Calculations on Sn3Zn5La2 [P-4m2, no. 115] with DFT-PBEsol yield a formation energy from the elements of -0.32 eV atom⁻¹.

With MACE-MPA-0 (machine-learned potential), we obtain for CoZr2N2 [I4/mmm, no. 139] a formation energy from the elements of -1.36 eV atom⁻¹.

Calculations on CoRhNi4Zn2C2 [I4/mmm] with DFT (r2SCAN) yield a formation energy from the elements of -0.05 eV atom⁻¹.

Calculations on RuPdCaGe2 [I-4m2, no. 119] with DFT-PBEsol yield a formation energy from the elements of -0.64 eV atom⁻¹.

With hybrid DFT (HSE06), we obtain for Mo3TaO8 [R-3, no. 148] (remark: doubtful: it includes the strain energy of another functional's geometry) a formation energy from the elements of -1.98 eV atom⁻¹.

With DFT (r2SCAN), we obtain for Ga5Al2As3Sb4 [R3m] a formation energy from the elements of -0.32 eV atom⁻¹.

Calculations on Sn3RuSr [I4mm, no. 107] with DFT (r2SCAN) yield a formation energy from the elements of -0.37 eV atom⁻¹.

With LAK, we obtain for Sn3PdAgAu7 [Imm2, no. 44] (remark: doubtful: it includes the strain energy of another functional's geometry) a formation energy from the elements of 0.05 eV atom⁻¹.